Pb2SnAs2 (R-3m)
functional: optB86b-vdW
volume per atom: 27.8 Å^3/atom

CdZnSbAs (P212121), temperature: 600, bands: hse06, carriers: holes, doping: 19
functional: r²SCAN's bands fitted to HSE06's (without spin-orbit coupling)
input band gap at the HSE06 level: 0.60 eV